PtTe2, Ti substituting for Pt in a sheet, 1 in 12 / hybrid DFT (HSE06) / computed maximum gap around the Fermi energy 0.879 eV / computed energy of the lowest unoccupied state relative to the highest occupied state 0.879 eV
AlB2-type HfB2 (P6/mmm), Ta substituting for Hf, 1 in 8 / hybrid DFT (HSE06) / D(E) averaged from about 0.4 eV below to about 0.4 eV above E_F 0.120 states/eV per atom
Ba2CuAu3P8 (C2) / DFT (r2SCAN) / mean Au–neighbor distance (2 nearest neighbors) 2.361 Å / mean Cu–neighbor distance (2 nearest neighbors) 2.230 Å
(100)-oriented CoAg3Cu2 surface (C2/m), thickness t = 12.3 Å / vdW-DF-C09 / computed E_gap 0.0 eV
Sc6ZrS8 (Fm-3m), selenium at the sulfur position (Se_{S}) (6-fold site), substitution level 1/32 / PET-OMat-S (machine-learned potential) / substitutional energy 0.7 eV
W3ReSSe7 (Pm), N substituting for Se (site 5 of 7), 7.14% N / r²SCAN+rVV10 / D(E) averaged from about 0.4 eV below to about 0.4 eV above E_F 0.163 states/eV per atom / spin polarization around the Fermi energy 10.60 % / maximum local spin moment 0.182 Bohr magnetons
ordered GeS0.125Se0.75Te0.125 (P1), neutral vacancy on the selenium sublattice (V_{Se}) (site 1 of 6), 32-site supercell / DFT (PBEsol) / average outward breathing displacement of the defect's nearest neighbours -0.599 Å / largest host-atom relaxation distance 3.071 Å
(001)-oriented In5Sn2 surface (C2/m), thickness t = 7.4 Å / DFT (r2SCAN) (remark: doubtful: it includes the strain energy of another functional's geometry) / surface energy γ 0.3 J/m²
(11-20)-oriented SrPdF6 surface (R-3m), thickness t = 7.3 Å / hybrid DFT (HSE06) / computed E_g (direct) 4.546 eV
In10N2AsP5Sb2 (Pm) / PET-OMAD-S (machine-learned potential) / mean atomic volume 25 Å³/atom
ordered Mg0.75Hg0.25S (Cmmm), arsenic at the sulfur position (As_{S}) (next to 2 Hg and 4 Mg), substitution level 1/16 / hybrid DFT (HSE06) (remark: doubtful: it includes the strain energy of another functional's geometry) / substitutional energy 2.6 eV
TiNi2Te3 (P21/m) / PBEsol+DMFT / maximum PM-phase persistent d-shell moment 0.182 Bohr magnetons / largest instantaneous d-shell moment m_inst 1.605 Bohr magnetons / quasiparticle mass enhancement 1/Z 1.369
PtTeSe4 (P-1), two-dimensional crystal, number of layers: 1 / optB88-vdW (remark: doubtful: it includes the strain energy of another functional's geometry) / formation energy 0.0 eV atom⁻¹
Ba3Ti2MnO9 (P-3m1), neutral vacancy on the titanium sublattice (V_{Ti}), 30-site supercell / DFT (r2SCAN) (remark: doubtful: the moment doesn't fit the electron count, so bands are partly filled on this k-mesh) / computed maximum gap around the Fermi energy 0.437 eV / computed energy of the lowest unoccupied state relative to the highest occupied state 0.000 eV
Hf3N4 (trihafnium tetranitride) (R-3m) / HSE12 / computed E_g (direct) 2.934 eV [experiment: Hf3N4 (cubic (c-Hf3N4), I-43d): band gap = 1.8 eV]
Ba3LaAg4 (P4/mmm) / DFT (PBEsol) / D(E) averaged from about 0.2 eV below to about 0.2 eV above E_F 0.936 states/eV per atom / G_H 14.14 GPa / Hill Young's modulus E_H 37.06 GPa / C11 48.05 GPa / C12 26.17 GPa / C13 23.70 GPa
USbTe (P4/nmm), neutral vacancy on the antimony sublattice (V_{Sb}), 24-site supercell / DFT (r2SCAN) / D(E) averaged from about 0.4 eV below to about 0.4 eV above E_F 0.877 states/eV per atom / spin polarization around the Fermi energy 82.48 % / maximum local spin moment 2.624 Bohr magnetons
La5CuBi3 (P63/mcm), palladium at the copper position (Pd_{Cu}), substitution level 1/4 / BLYP / D(E) averaged from about 0.4 eV below to about 0.4 eV above E_F 1.077 states/eV per atom
TiAl3 (titanium trialuminide) (P63/mmc), neutral vacancy on the aluminum sublattice (V_{Al}), 48-site supercell / DFT (r2SCAN) / D(E) averaged from about 0.4 eV below to about 0.4 eV above E_F 0.495 states/eV per atom
SrAgBi (R-3m) / DFT (r2SCAN) / D(E) averaged from about 0.2 eV below to about 0.2 eV above E_F 0.157 states/eV per atom
(100)-oriented CsNaPo surface (P4/nmm), thickness t = 13.4 Å / DFT-LDA / IP 3.7 eV
AlBiO4 (Cmmm), (100) surface, 13.0 Å film / DFT (r2SCAN) / workfunction 7.3 eV
Co4Ga (I4/m) / PBEsol+DMFT / maximum PM-phase persistent d-shell moment 0.558 Bohr magnetons / largest instantaneous d-shell moment m_inst 1.530 Bohr magnetons / quasiparticle mass enhancement 1/Z 1.947
(11-20)-oriented Zr2NiAsP surface (P63/mmc), thickness t = 7.6 Å / hybrid DFT (HSE06) / workfunction 3.9 eV
In2SeS (P2/m), (100) surface, 9.3 Å film / optPBE-vdW / workfunction 5.2 eV
Nb2Mo3S7Se3 (Cm) / HSE06+D3(BJ) / computed E_gap 0.0 eV
CaBiS2Br (C2/m) / DFT (PBEsol) / mean atomic volume 26 Å³/atom
(001)-oriented ordered LaP0.2Sb0.8 surface (I4/mmm), thickness t = 15.9 Å / DFT (r2SCAN) / surface energy γ 0.5 J/m²
Li2VF6 (P42/mnm) / DFT (PBEsol) / computed maximum gap around the Fermi energy 3.254 eV / computed energy of the lowest unoccupied state relative to the highest occupied state 0.079 eV
AuAl8 (I4/mmm), (001) surface, 6.0 Å film / DFT (PBEsol) (remark: doubtful) / D(E) averaged from about 0.2 eV below to about 0.2 eV above E_F 0.385 states/eV per atom
Ta2NbWC2 (P3m1), neutral interstitial tungsten (W_{i}), supercell size: 24 atoms, reference: pure elements / DFT (r2SCAN) (remark: doubtful) / energy of formation 8.7 eV
(10-10)-oriented Ti2Ni3Cu3 surface (R32), thickness t = 3.9 Å / SOGGA (remark: doubtful: it includes the strain energy of another functional's geometry) / surface energy γ 2.3 J/m²